First-principles data

- CuNbS2 [P63mc]: DFT-HSE06 computed band-gap energy 0.28 eV